{"formula": "gaseous YH(tBu)2", "case": "name: bis(tert-butyl)hydridoyttrium", "xc": "B2GP-PLYP-D3(BJ)//ωB97X-D3(BJ)", "remark": "not checked against measurements", "first vertical ionization energy [eV]": 7.25, "AIE (cation rearranges) [eV]": 6.46, "AEA with rearrangement upon electron attachment [eV]": 0.64, "vertical detachment energy of the isomerized anion [eV]": 0.80}
{"formula": "gaseous Zr(NCO)(NMe2)3", "case": "name: tris(dimethylamido)(isocyanato)zirconium", "xc": "ωB97M-V//ωB97X-D3(BJ)", "remark": "not checked against measurements", "first vertical ionization energy [eV]": 8.20, "adiabatic ionization energy (AIE) [eV]": 7.35, "EA (adiabatic) [eV]": 0.04, "vertical detachment energy of the anion [eV]": 0.80}
{"formula": "gaseous BCpMe2", "case": "name: (cyclopentadienyl)dimethylborane", "xc": "CCSD(T)//ωB97X-D3(BJ)", "remark": "not checked against measurements", "first vertical ionization energy [eV]": 8.56, "adiabatic ionization energy (AIE) [eV]": 8.21, "EA (adiabatic) [eV]": 0.04, "vertical detachment energy of the anion [eV]": 0.66}
{"formula": "gaseous ReI5", "case": "name: rhenium pentaiodide", "xc": "CCSD(T)//ωB97X-D3(BJ)", "remark": "not checked against measurements; includes a large, rough spin-orbit shift", "first vertical ionization energy [eV]": 8.11}